Within r2SCAN shifted to the HSE06 gap, SrZr(AsO4)2 (P-3m1, #164) is found to have a zero-frequency electronic refractive index of 1.74, an electronic part of the relative permittivity (εel) of 3.03, a real refractive index (589 nm) of 1.77, a birefringence Δn at long wavelengths of 0.048, a birefringence at 589 nm of 0.049 and a V-number of 45. Na3LiAt4 (Cmmm) was studied in r2SCAN+rVV10 shifted to the HSE06 gap, where its direct-transition absorption onset at α = 1 × 10⁴ cm⁻¹ equals 3.46 eV, its calculated offset of the absorption onset above the band gap equals 0.02 eV, its direct-transition absorption onset at α = 10 × 10⁴ cm⁻¹ equals 4.46 eV, its direct contribution to the absorption coefficient at 589 nm equals 0.00 per μm and its η_max of an ideal 0.5 μm thick solar cell (direct transitions only) equals 1.4 %. BaYAgF6 (P-31c, #163) was studied in r2SCAN meta-GGA, where its dE_g/dP equals -19.3 meV/GPa, its calculated hydrostatic deformation potential of the gap (dE_g/dlnV) equals 0.88 eV, its calculated slope of the minimum direct gap vs. ln(V/V0) equals 0.88 eV and its bulk modulus B equals 45.5 GPa. Cr3Si-type Ti3Hg was studied in r2SCAN meta-GGA, where its N(EF) with SOC equals 0.83 per eV per atom. Within r2SCAN meta-GGA, Mg5Rh6Al (Immm) is found to have a zz component of the Al electric-field-gradient tensor in its principal axis system of 0.20 ×10²¹ V/m², an asymmetry parameter of the electric field gradient at Al of 0.36, an Al quadrupolar coupling magnitude of 0.702 MHz and a highest zero-field quadrupole resonance frequency of the Al nuclei of 0.206 MHz. Ru3Se8 (R-3, #148) was studied in r2SCAN meta-GGA, where its magnetic moment per atom equals 0.0 μB/atom. Tl2Ac2NpS6 (C2/m, #12) was studied in r2SCAN+rVV10, where its Tl 6s electron count per atom (filled states) equals 1.9, its barycentre of the filled part of the Tl 6s band referenced to the valence band edge Ev equals -3.97 eV, its Tl 6p electron count per atom (filled states) equals 0.9, its Ac 6d electron count per atom (filled states) equals 1.7, its Ac 5f electron count per atom (filled states) equals 0.5 and its barycentre of the filled part of the Ac 5f band referenced to the valence band edge Ev equals -2.88 eV. Dy4B4O11F2 (C2/c, #15) was studied in r2SCAN meta-GGA, where its volume equals 10 Å3/atom. Hf3PtCu2 (P-3m1, #164) was studied in r2SCAN meta-GGA, where its C11 equals 220 GPa, its C12 equals 135 GPa, its C13 equals 109 GPa, its C33 equals 197 GPa, its C44 equals 27.7 GPa and its C14 equals 16.8 GPa. Gd(SH)3 (P63/m, #176) was studied in r2SCAN meta-GGA, where its calculated minimum direct energy gap equals 2.39 eV. Within r2SCAN meta-GGA, TiIrZn (P-3m1, #164) is found to have a titanium 3d density of states at the Fermi energy per eV per titanium atom of 0.28, an iridium 5d density of states at the Fermi energy per eV per iridium atom of 0.23 and a zinc 3d density of states at the Fermi energy per eV per zinc atom of 0.004. AcIrF7 (P21, #4) was studied in r2SCAN meta-GGA, where its formation energy relative to the convex hull equals 0.0 meV atom⁻¹, its atomisation energy per atom equals 4.80 eV atom⁻¹, its calculated density equals 6.05 g/cm^3 and its formation enthalpy with spin-orbit coupling equals -2.961 eV atom⁻¹. Within r2SCAN+rVV10, Lu2CI2 (P-3m1, #164) is found to have an incompressibility of 42 GPa. Sc3Zn2Ga3 (Cmcm, #63) was studied in r2SCAN meta-GGA, where its zz component of the Zn electric-field-gradient tensor in its principal axis system equals 3.10 ×10²¹ V/m², its asymmetry parameter of the electric field gradient at Zn equals 0.32, its Zn quadrupolar coupling magnitude equals 9.15 MHz and its highest zero-field quadrupole resonance frequency of the Zn nuclei equals 2.69 MHz. TeO3 (P6322, #182) was studied in r2SCAN shifted to the HSE06 gap, where its calculated offset of the absorption onset above the band gap equals 0.28 eV, its direct-transition absorption onset at α = 10 × 10⁴ cm⁻¹ equals 4.21 eV, its direct contribution to the absorption coefficient at 589 nm equals 0.33 per μm and its η_max of an ideal 0.5 μm thick solar cell (direct transitions only) equals 16.7 %. Within r2SCAN+rVV10, MnScInTe3 (Cmcm, #63) is found to have an energy offset ΔE to the next same-spin valence band of 0.19 eV. LiMg4V3O12 (I-42d, #122) was studied in r2SCAN meta-GGA, where its C11 equals 212 GPa, its C12 equals 101 GPa, its C13 equals 78.4 GPa, its C33 equals 139 GPa, its C44 equals 56.7 GPa and its C66 equals 66.4 GPa. Within r2SCAN meta-GGA, orthorhombic SnF2 is found to have an electron DOS effective mass of 1.4 m₀, a 300 K effective density of conduction-band states NC of 4.3e+19 per cm³, an energy separation to the next conduction band of 0.00 eV, an effective mass of a hole (m*h) of 1.6 m₀, a density of states effective mass of holes of 1.5 m₀ and a Nv at 300 K of 4.7e+19 per cm³. Within r2SCAN meta-GGA, CeCoAl (C2/m, #12) is found to have a C11 of 108 GPa, a C12 of 54.6 GPa, a C13 of 57.0 GPa, a C22 of 158 GPa, a C23 of 55.3 GPa and a C33 of 228 GPa. ordered LiInTe1.5S0.5 (C2, #5) was studied in r2SCAN+rVV10, where its energy separation between the two highest valence bands equals 0.18 eV. Within r2SCAN+rVV10, Ca3Th2PuAs6 (C2/m, #12) is found to have an electron DOS effective mass of 8.7 m₀, a 300 K effective density of conduction-band states NC of 6.5e+20 per cm³, an energy separation to the next conduction band of the same spin of 0.03 eV, an effective mass of a hole (m*h) of 1.0 m₀, a density of states effective mass of holes of 1.1 m₀ and a Nv at 300 K of 2.8e+19 per cm³. Within r2SCAN meta-GGA, LaCu4P2 (R-3m, #166) is found to have an interband part of Im ε(ω) at a photon energy of 3 eV of 13 and an interband part of Im ε(ω) at a photon energy of 5 eV of 8.6. Nb2VFe (P4/mmm, #123) was studied in r2SCAN meta-GGA, where its CIE L* equals 81, its CIELAB a* equals 0.00, its CIELAB b* (+ yellow, − blue) equals 0.00 and its chroma C* equals 1. SrLa2O4 (Fd-3m, #227) was studied in GW (G₀W₀@r2SCAN), where its calculated band gap Eg equals 5.5 eV.